DFT results

Task: estimate the r²SCAN result for the 121Sb Mössbauer spectrum of MnCrSbF6 (C2/c, monoclinic).
Answer: quadrupolar coupling constant at the Sb nucleus 35.98 mm/s, zz component of the Sb electric-field-gradient tensor in its principal axis system -82.1 ×10²¹ V/m² and asymmetry parameter of the electric field gradient at Sb 0.16